crystal & symmetry & theory & result \\
\hline
monoclinic NaAg2CeCl8 & P2/m, no. 10 & r2SCAN+rVV10 & normalized first moment of the occupied Cl 3p projected density of states about the VBM -2.51 eV \\
monoclinic CH3N4NaO2 & P21/c, no. 14 & r2SCAN+rVV10 & mean atoms-in-molecules (AIM) basin volume for Na 8.3 Å³; mean atoms-in-molecules (AIM) basin volume for C 4.3 Å³; mean atoms-in-molecules (AIM) basin volume for O 18.4 Å³; mean atoms-in-molecules (AIM) basin volume for N 12.6 Å³; mean atoms-in-molecules (AIM) basin volume for H 2.0 Å³ \\
rhombohedral HfPtGa6 & R-3m, no. 166 & DFT (r2SCAN) & unscreened free-carrier plasma energy ħω_p 4.72 eV; minimum unscreened plasma energy over polarizations 4.16 eV; energy of the lowest-lying plasmon 14.80 eV; solar-weighted absorptance of an optically thick sample 41 %; visible light transmittance of a 10 nm film 14 %; hyperbolic bandwidth 0.00 eV \\
orthorhombic Cm4Rh3Cu & Pmm2, no. 25 & DFT (r2SCAN) & minimum Rh–Cu interatomic distance 2.63 angstrom; Cm–Rh nearest-neighbor distance 2.83 angstrom \\